DFT results

WMo2STe3Se2 [Cm], +1.5% biaxial strain in the (001) plane by r²SCAN+SOC => calculated band gap 0.79 eV